Calculated properties

La6RuIr2Pd in R3 by DFT (r2SCAN) (remark: metallic, and in good metals electrons carry most of the heat) -> ratio of bulk modulus to shear modulus 2.87, speed of longitudinal sound waves 3.09 km/s, transverse elastic wave velocity v_t 1.51 km/s, mean sound velocity v_m 1.69 km/s, Debye temperature θ_D 162 K, theoretical minimum κ_L 0.35 W m⁻¹ K⁻¹
orthorhombic PbB5O7F3 in #36 by hybrid DFT (HSE06) -> calculated VBM–CBM gap 7.2 eV
Sc(NH3)2Cl3 in P-1 by r2SCAN+rVV10 -> minimum nitrogen–hydrogen bond distance d_min 1.02 Å, minimum scandium–nitrogen bond distance d_min 2.24 Å, minimum scandium–chlorine bond distance d_min 2.38 Å, minimum hydrogen–chlorine bond distance d_min 2.40 Å
monoclinic K2Na2Sn3S8 in #15 by r2SCAN+rVV10 -> hull distance 10 meV atom⁻¹, cohesive energy 3.58 eV per atom, density 3.20 g/cm³, heat of formation with spin-orbit effects included -0.968 eV per atom [expt.: K2Na2Sn3S8 (monoclinic): density = 3.188 g/cm³ (calculated from X-ray cell)]
tetragonal CaAuGaAl2 in #107 by DFT (r2SCAN) -> CIE 1976 lightness 81, CIELAB a* -4, CIE b* -1, metric chroma C*_ab 4
rhombohedral Cs2B12Br12 in #148 by r2SCAN+rVV10 -> ratio of bulk modulus to shear modulus 2.52, speed of longitudinal sound waves 2.15 km/s, transverse elastic wave velocity v_t 1.10 km/s, mean sound velocity v_m 1.23 km/s, Debye temperature θ_D 125 K, theoretical minimum κ_L 0.28 W m⁻¹ K⁻¹
tetragonal CaPdZnGa2 in #119 by DFT (r2SCAN) -> (ρλ)_max (worst transport axis) 11.4 ×10⁻¹⁶ Ω m²
rhombohedral Pa2NpO7 in #166 by DFT (r2SCAN) -> Pa 6d orbital occupancy per atom 1.5, protactinium 6d band centre (filled states only, valence band top at zero) -4.48 eV, Pa 5f orbital occupancy per atom 1.4, protactinium 5f band centre (filled states only, valence band top at zero) -2.97 eV, Np 6d orbital occupancy per atom 1.3, neptunium 6d band centre (filled states only, valence band top at zero) -4.64 eV